## Ge2HfTa2Zr in I4mm, W-for-Ta substitution, 1 in every 10 substituted
r2SCAN+SOC results
DOS within ~0.4 eV of EF: 0.386 states/eV per atom

## Al2InSb3 in Pm, neutral Sb on the In site (site 2 of 2), simulation box of 48 atoms
DFT (PBEsol) results
theoretical widest gap in the density of states around EF: 0.219 eV
theoretical energy gap between occupied and unoccupied states: 0.161 eV

## (11-20)-oriented Ag2AuIn surface in P3m1, 6.0 Å slab
DFT (PBEsol) results
E_vac − EF: 4.33 eV

## Ca2RhPdSn4 in Amm2, Cu substituting for Rh, 1 in 4
DFT (PBEsol) results
lattice constant a: 7.406 Å
length of lattice vector b: 4.365 Å
c: 11.00 Å
avg. dopant–NN distance (9 neighbors): 2.907 Å
change in average atomic volume: 0.286 %

## (10-10)-oriented CaO3Sr2 surface in P-3m1, 9.2 Å slab
r2SCAN meta-GGA results
γ_surf: 1.71 J/m^2

## Mg3Hf2TiN6 in C2/m, (100) surface, 19.8 Å film
HSEsol results
E_vac − E_VBM: 4.47 eV

## Se6Sn2Zr in R-3, two-dimensional (2D) nanosheet, 2-layer-thick film
r2SCAN meta-GGA results
E_vac − E_VBM: 6.42 eV

## Zr5Pb3 in P63/mcm, neutral Pb vacancy, 32-atom cell, Pb-rich
vdW-DF-C09 results
remark: doubtful: it includes the strain energy of another functional's geometry
E_f: 3.50 eV

## HfO7Si2V in C2
AK13 results
maximum atom-resolved spin moment: 2.768 μ_B

## Sr2PbGe2 in Cmmm, (100) surface, 6.0 Å film
MACE-MPA-0 (machine-learned potential) results
γ_surf: 0.59 J/m^2

## CsTe3YZn in Cmcm, As-for-Te substitution (6-fold site), 1 in every 18 substituted
HSE06 hybrid DFT results
theoretical widest gap in the density of states around EF: 1.996 eV
theoretical energy gap between occupied and unoccupied states: 0.000 eV

## IrRh3 in Pmmm, neutral Rh on the Ir site, simulation box of 32 atoms
r2SCAN+D3(BJ)-ATM results
DOS within ~0.4 eV of EF: 1.196 states/eV per atom

## HfTaCN in P3m1
HSE06 hybrid DFT results
theoretical bandgap: 0.00 eV

## Si2Ta3V3 in R32
WC results
DOS within ~0.4 eV of EF: 1.149 states/eV per atom

## PtNi3Cu2Al4 in P3m1
EAM (force field) results
elastic constant C44: 22.07 GPa
Poisson's ratio (Hill): 0.403
polycrystalline P-wave velocity: 4.138 km/s
speed of sound (shear waves, polycrystal): 1.671 km/s
Debye temperature from elastic constants: 229.3 K

## ringwoodite (magnesium orthosilicate), Mn-for-Si substitution, 1 in every 8 substituted
HSE06 hybrid DFT results
theoretical energy gap between occupied and unoccupied states: 2.333 eV
M_tot per cell: 3 μ_B
maximum atom-resolved spin moment: 2.785 μ_B